First-principles data

Crystal	Space group	Case	Functional	Calculated lowest direct bandgap [eV]
AlB₂N₃	P3m1	at a pressure of 5 GPa	MN12-SX	5.920
KCdSbI₅Br	P1	-	HSE06	3.180
ordered Mg₀.₇₅Zn₀.₂₅O	Pm3̄m	at a pressure of 20 GPa	HSEsol	6.165
LiZrRhPb	F-43m	-	BLYP	1.559